Li3Ag (Fm-3m), (110) surface, 11.3 Å film; PBE+D4 (remark: doubtful: it includes the strain energy of another functional's geometry); specific surface energy: 0.7 J/m^2